Simulation summary

formula & case & theory & remark & ionization potential [eV] \\
\hline
Hf₃S₄Se₂ & nanosheet, isotropic in-plane strain of +1.5% & WC & doubtful & 6.01 \\
HfZrTiSe6 & sheet, +0.75% biaxial strain in its plane & LAK & - & 6.01 \\
WSSe & nanosheet & DFT-LDA & - & 5.60 \\
SnO & nanosheet, isotropic in-plane strain of +3% & GGA-PBEsol & - & 5.23 \\
Sb₄S₃SeTe₂ & nanosheet, uniaxial strain of +4% parallel to the shortest primitive vector, no Poisson relaxation & SCAN & doubtful & 5.47 \\
SnPt4Se10 & sheet, +3% biaxial strain in its plane & GGA-PBE & - & 5.61 \\
ZrSe2 & sheet & HSE & - & 5.99 \\
BiSbTe3 & sheet, -0.75% uniaxial strain in its plane, at right angles to a shortest lattice vector & GGA-PBEsol & - & 5.14 \\
ZrPtS₃Se & nanosheet & r²SCAN & doubtful & 6.43 \\
GaAsP₂ & nanosheet, uniaxial strain of +0.75% parallel to the shortest primitive vector & r²SCAN & doubtful & 5.91 \\
Sb₂SSeI₂ & nanosheet & PBEsol+D3(BJ) & - & 5.85 \\
MoWTe₄ & nanosheet, isotropic in-plane strain of -0.75% & HSE06@PBE & - & 4.87 \\